First-principles data

HF adsorbed on Ru/Si-terminated CsCl-type RuSi(110) precovered with 15.4 F per nm² (0.97 nm² cell) was studied in rev-vdW-DF2 (remark: the surface itself rearranges; the layer rearranges into a lower form than its reference; an adsorbed state may be short-lived; the layer has a lower arrangement that the search missed; the search may have missed a lower arrangement of the layer; may include a further rebuilding of the surface; the layer is metastable), where its internal F-H bond length of the adsorbate equals 0.94 Å.
HF adsorbed on Si-terminated tetragonal WSi2(112) precovered with 12.1 F per nm² (1.24 nm² cell) was studied in rev-vdW-DF2 (remark: the surface itself rearranges; an adsorbed state may be short-lived; the layer has a lower arrangement that the search missed; the search may have missed a lower arrangement of the layer; may include a further rebuilding of the surface), where its internal F-H bond length of the adsorbate equals 0.94 Å.
Within rev-vdW-DF2, HF on Si-terminated tetragonal MoSi$_{2}$(112) in the presence of preadsorbed fluorine (16.9 × 10¹⁴ atoms/cm²) (in-plane cell area 1.24 nm²) (remark: the surface itself rearranges; the layer has a lower arrangement that the search missed; may include a further rebuilding of the surface) is found to have an internal F-H bond length of the adsorbate of 0.94 Å.